Computed values

Compound, Case, Functional, Remark, Transition-state energy referenced to the vapour-phase reactant [eV]
reaction MoCp(CO)2(NO)* → MoCp(CO)(NO)* + CO* on Mo(110) precovered with 11.4 O per nm², in-plane cell area 1.75 nm², optB88-vdW//rev-vdW-DF2, "the same calculation in rev-vdW-DF2 missed its lab check on clean surfaces' barriers; the layer has a lower arrangement that the search missed; the barrier may be too high, as the path starts above the reactants' lowest state; the layer rearranges into a higher form than its reference, and a lower one may exist", -1.79
reaction AlH2(acac)* → AlH(acac)* + H* on Ir(111), acac: acetylacetonate, rev-vdW-DF2, this method missed its lab check, -3.73
the reaction Si2Cl6* → SiCl2SiCl3* + Cl* on Si-terminated tetragonal MoSi2(112), -, RPBE//rev-vdW-DF2, the saddle is mainly another motion than the bond's breaking, 1.16
reaction Ru(EtCp)(dmpd)* → Ru(cyclo[C(CHCH3)CHCHCHCH])(dmpd)* + H* on Ru(0001) precovered with 1.3 (EtCp) per nm², "1.59 nm² cell, dmpd: 2,4-dimethylpentadienyl", r2SCAN+rVV10//rev-vdW-DF2, the same calculation in rev-vdW-DF2 missed its lab check on clean surfaces' barriers; any barrier to entering the layer is left out, -1.07